First-principles data

a-SiO₂ (4.1 OH/nm²), gain peak (mostly the antisymmetric deformation of CH3 bonded to N) in the infrared difference spectrum (after less before, reacting groups only, field normal to the surface, 20 cm-1 line width) of the step O-H* + O-Hf(NEtMe)3* → (O)2Hf(NEtMe)2* + HNEtMe (earlier: Hf(NEtMe)4 binds at O-H and loses NEtMe as HNEtMe), simulation cell of 1.5 nm² / r²SCAN+rVV10 (remark: such values missed their lab check in r2SCAN+rVV10; one small patch, and a learned potential made the glass; the product may have lower forms) / vibrational frequency in the harmonic approximation 1457 1/cm
otherwise H-saturated Si(110) surface, band of the Si-H stretch of SiH bonded to three Si (one mode per cell) at the reacting site after the step Si2H5* → SiH* + SiH4(g) (at two bonded surface atoms (Si-Si2H5 and Si-H)), simulation cell of 1.3 nm² / r²SCAN+rVV10 (remark: the product may have lower forms) / vibrational frequency in the harmonic approximation 2186 1/cm / anharmonicity-corrected wavenumber (Morse model) 2107 1/cm / harmonic frequency of the deuterated isotopologue (D replacing H) 1572 1/cm
adsorbate-free Ru(0001), band of the C-H stretch of CH3 bonded to N (the 2nd highest in wavenumber of 5 such; 4 modes per cell) at the reacting site after the step Hf(NMe2)4 → Hf(NMe2)3* + NMe2*, simulation cell of 1.0 nm² / rev-vdW-DF2 (remark: such values missed their lab check in r2SCAN+rVV10; the product may have lower forms) / intensity-weighted mean harmonic frequency 2880 1/cm
β-Si₃N₄(0001) surface terminated with 6.0 NH₂ and 6.0 NH per nm², loss peak (mostly the scissor of NH2 bonded to Si) in the infrared difference spectrum (after less before, reacting groups only, field normal to the surface, 20 cm-1 line width) of the step N-H* + SiH2I2 → N-SiH2I* + HI, simulation cell of 1.5 nm² / r²SCAN+rVV10 (remark: such values missed their lab check in r2SCAN+rVV10; the product may have lower forms) / vibrational frequency in the harmonic approximation 1528 1/cm
4H-carborundum, hydrogen interstitial defect neighboring a boron-for-silicon substitution, 4H polytype, charge 0, C3v symmetry, local vibrational mode: the 3rd highest of 3, a bend or wag of H across its bond to C, 2-fold degenerate, in a phonon gap / r²SCAN (remark: its lab check passed, but had no case like this) / vibrational frequency in the harmonic approximation 656 1/cm / harmonic mode frequency ω (96-site supercell, Brillouin zone sampled at one point) 647 1/cm
monoclinic hafnium(IV) oxide in P2₁/c, nitrogen-for-oxygen substitution neighboring a barium-for-hafnium substitution, charge +3, at a 3-fold site of O, C1 symmetry, local vibrational mode: the highest of 2, mainly a stretch of O-N / PBEsol at r²SCAN's lattice (remark: its lab check passed, but had no case like this) / vibrational frequency in the harmonic approximation 1365 1/cm
gaseous NFCl⁺, singlet, cation of: chlorofluoronitrogen / ωB97X-D3(BJ) / harmonic wavenumber of normal mode 1 of 3 in order of increasing frequency 533 1/cm / harmonic wavenumber of normal mode 2 of 3 in order of increasing frequency 989 1/cm / harmonic wavenumber of normal mode 3 of 3 in order of increasing frequency 1216 1/cm
gallium mononitride, interstitial nitrogen, charge +2, C1 but nearly Cs symmetry, local vibrational mode: the highest of 3, mainly a stretch of N-N / r²SCAN / vibrational frequency in the harmonic approximation 1780 1/cm / localised-mode wavenumber in the harmonic approximation for ¹⁵N rather than ¹⁴N on the defect's N site 1750 1/cm / harmonic LVM frequency (¹⁵N instead of ¹⁴N on one atom 1.19 Å away from the defect nitrogen) 1750 1/cm
(101̄0) surface of AlN with one NH₂ group bonded to each outermost aluminum and one hydrogen atom to each outermost nitrogen, band of the antisymmetric N-H stretch of weakly hydrogen-bonded NH2 bonded to Al (6 modes per cell) at the reacting site before the step N-H* + HfCl4 → N-HfCl3* + HCl, simulation cell of 0.9 nm² / r²SCAN+rVV10 / intensity-weighted mean harmonic frequency 3554 1/cm / harmonic frequency of the deuterated isotopologue (D replacing H) 2612 1/cm
germanium, oxygen interstitial defect, at the measured lattice, charge 0, C1 but nearly C2 symmetry, local vibrational mode: the highest of 2, an asymmetric Ge-O-Ge stretch / HSE / harmonic mode frequency ω (64-site supercell, Brillouin zone sampled at one point) 868 1/cm
bare α-Al₂O₃(0001) slab, band of the rock of CH3 bonded to N (the 2nd highest in wavenumber of 3 such; one mode per cell) at the reacting site after the step SiMe3(NMe2) → SiMe3* + NMe2*, simulation cell of 1.4 nm² / rev-vdW-DF2 (remark: such values missed their lab check in r2SCAN+rVV10; the product may have lower forms) / vibrational frequency in the harmonic approximation 1123 1/cm
monoclinic ordered Hf₀.₅Zr₀.₅O₂ in Pc, carbon-for-oxygen substitution, polar orthorhombic phase, Hf and Zr in alternate (001) planes, charge +2, at a 4-fold site of O, C1 symmetry, local vibrational mode: the 2nd highest of 2, an asymmetric O-C-Zr stretch / HSE06 at r²SCAN's lattice (remark: its lab check passed, but had no case like this) / vibrational frequency in the harmonic approximation 887 1/cm